{"compound": "Si3GeN4O2", "space_group": "P1", "method": "SCAN", "remark": "doubtful: it includes the strain energy of another functional's geometry", "energy of mixing from Ge2N2O and Si2N2O in the Cmc21 structure [meV/atom]": 1.539}
{"compound": "SiGeN2O", "space_group": "Cc", "method": "PBE", "energy of mixing from Ge2N2O and Si2N2O in the Cmc21 structure [meV/atom]": 2.164}
{"compound": "SiGe3N4O2", "space_group": "P1", "method": "LDA", "remark": "doubtful: it includes the strain energy of another functional's geometry", "energy of mixing from Ge2N2O and Si2N2O in the Cmc21 structure [meV/atom]": -0.276}